Simulation summary

At the r2SCAN + spin-orbit coupling level, conduction-band electrons in Sb3AsTe6 (P2_1/m, monoclinic) (remark: The undoped crystal's own electrons and holes change the coefficient by 10 μV/K or more up to 10¹⁸ per cm³ at 300 K, up to 10¹⁹ at 600 K and up to 10²⁰ at 900 K, and the second set's often at heavier doping and lower temperature too. Those values hang on the gap, and on giving electrons and holes the same relaxation time. r2SCAN usually makes a gap too narrow. HSE06 gives these bands a gap of 0.28 eV) shows a thermopower at 300 K for a doping level of 1e+18 cm⁻³ of -195 μV K⁻¹, a thermopower at 300 K for a doping level of 1e+19 cm⁻³ of -160 μV K⁻¹, a thermopower at 300 K for a doping level of 1e+20 cm⁻³ of -53 μV K⁻¹ and a thermopower at 300 K for a doping level of 1e+21 cm⁻³ of -18 μV K⁻¹.

At the r2SCAN + spin-orbit coupling level, p-type transport in IrBaNaH6 (F-43m, cubic) (remark: The holes are so heavy that they may hop rather than move in bands, which the calculation assumes) shows a thermopower at 300 K for a doping level of 1e+18 cm⁻³ of 805 μV K⁻¹, a thermopower at 300 K for a doping level of 1e+19 cm⁻³ of 606 μV K⁻¹, a thermopower at 300 K for a doping level of 1e+20 cm⁻³ of 408 μV K⁻¹ and a thermopower at 300 K for a doping level of 1e+21 cm⁻³ of 209 μV K⁻¹.

According to HSE06 + spin-orbit coupling, p-type transport in C10H12CdN4O4 (P-1, triclinic) (remark: The holes are so heavy that they may hop rather than move in bands, which the calculation assumes) has a thermopower at 300 K for a doping level of 1e+18 cm⁻³ of 746 μV K⁻¹, a thermopower at 300 K for a doping level of 1e+19 cm⁻³ of 547 μV K⁻¹, a thermopower at 300 K for a doping level of 1e+20 cm⁻³ of 348 μV K⁻¹ and a thermopower at 300 K for a doping level of 1e+21 cm⁻³ of 138 μV K⁻¹.

According to r2SCAN + spin-orbit coupling, p-type transport in Sr3GeS4 (Pmn2_1, orthorhombic) has a thermopower at 300 K for a doping level of 1e+18 cm⁻³ of 517 μV K⁻¹, a thermopower at 300 K for a doping level of 1e+19 cm⁻³ of 321 μV K⁻¹, a thermopower at 300 K for a doping level of 1e+20 cm⁻³ of 142 μV K⁻¹ and a thermopower at 300 K for a doping level of 1e+21 cm⁻³ of 31 μV K⁻¹.

At the r2SCAN + spin-orbit coupling level, conduction-band electrons in ordered Sn0.25Ge0.75Te (Pmn2_1, orthorhombic) (remark: The undoped crystal's own electrons and holes change the coefficient by 10 μV/K or more up to 10¹⁸ per cm³ at 600 K and up to 10¹⁹ at 900 K, and the second set's often at heavier doping and lower temperature too. Those values, of which some even have their sign reversed, hang on the gap, and on giving electrons and holes the same relaxation time. r2SCAN usually makes a gap too narrow. HSE06 gives these bands a gap of 0.64 eV) shows a thermopower at 300 K for a doping level of 1e+18 cm⁻³ of -475 μV K⁻¹, a thermopower at 300 K for a doping level of 1e+19 cm⁻³ of -292 μV K⁻¹, a thermopower at 300 K for a doping level of 1e+20 cm⁻³ of -166 μV K⁻¹ and a thermopower at 300 K for a doping level of 1e+21 cm⁻³ of -70 μV K⁻¹.

At the HSE06 + spin-orbit coupling level, p-type transport in Zn2CaF6 (P-31m, trigonal) shows a thermopower at 300 K for a doping level of 1e+18 cm⁻³ of 764 μV K⁻¹, a thermopower at 300 K for a doping level of 1e+19 cm⁻³ of 566 μV K⁻¹, a thermopower at 300 K for a doping level of 1e+20 cm⁻³ of 369 μV K⁻¹ and a thermopower at 300 K for a doping level of 1e+21 cm⁻³ of 180 μV K⁻¹.

At the HSE06 + spin-orbit coupling level, p-type transport in GaAgTeSe (Cc, monoclinic) shows a thermopower at 300 K for a doping level of 1e+18 cm⁻³ of 376 μV K⁻¹, a thermopower at 300 K for a doping level of 1e+19 cm⁻³ of 198 μV K⁻¹, a thermopower at 300 K for a doping level of 1e+20 cm⁻³ of 95 μV K⁻¹ and a thermopower at 300 K for a doping level of 1e+21 cm⁻³ of 45 μV K⁻¹.

According to r2SCAN + spin-orbit coupling, holes in La2SiO4(CO3) (P-1) has a thermopower at 300 K for a doping level of 1e+18 cm⁻³ of 635 μV K⁻¹, a thermopower at 300 K for a doping level of 1e+19 cm⁻³ of 438 μV K⁻¹, a thermopower at 300 K for a doping level of 1e+20 cm⁻³ of 245 μV K⁻¹ and a thermopower at 300 K for a doping level of 1e+21 cm⁻³ of 86 μV K⁻¹.

According to HSE06 + spin-orbit coupling, electrons in Na2Sn(OH)6 (R-3) has a thermopower at 300 K for a doping level of 1e+18 cm⁻³ of -391 μV K⁻¹, a thermopower at 300 K for a doping level of 1e+19 cm⁻³ of -202 μV K⁻¹ and a thermopower at 300 K for a doping level of 1e+20 cm⁻³ of -63 μV K⁻¹.

According to HSE06 + spin-orbit coupling, electrons in Hg2OCl (C2/c) has a thermopower at 300 K for a doping level of 1e+18 cm⁻³ of -616 μV K⁻¹, a thermopower at 300 K for a doping level of 1e+19 cm⁻³ of -418 μV K⁻¹, a thermopower at 300 K for a doping level of 1e+20 cm⁻³ of -225 μV K⁻¹ and a thermopower at 300 K for a doping level of 1e+21 cm⁻³ of -58 μV K⁻¹.

According to HSE06 + spin-orbit coupling, holes in Li2O2 (Immm) has a thermopower at 300 K for a doping level of 1e+18 cm⁻³ of 605 μV K⁻¹, a thermopower at 300 K for a doping level of 1e+19 cm⁻³ of 407 μV K⁻¹, a thermopower at 300 K for a doping level of 1e+20 cm⁻³ of 218 μV K⁻¹ and a thermopower at 300 K for a doping level of 1e+21 cm⁻³ of 77 μV K⁻¹.

According to r2SCAN + spin-orbit coupling, p-type transport in InScSe3 (Cmc2_1, orthorhombic) (remark: The undoped crystal's own electrons and holes change the coefficient by 10 μV/K or more up to 10¹⁹ per cm³ at 900 K, and the second set's often at heavier doping and lower temperature too. Those values hang on the gap, and on giving electrons and holes the same relaxation time. r2SCAN usually makes a gap too narrow. HSE06 gives these bands a gap of 1.29 eV) has a thermopower at 300 K for a doping level of 1e+18 cm⁻³ of 474 μV K⁻¹, a thermopower at 300 K for a doping level of 1e+19 cm⁻³ of 279 μV K⁻¹, a thermopower at 300 K for a doping level of 1e+20 cm⁻³ of 109 μV K⁻¹ and a thermopower at 300 K for a doping level of 1e+21 cm⁻³ of 33 μV K⁻¹.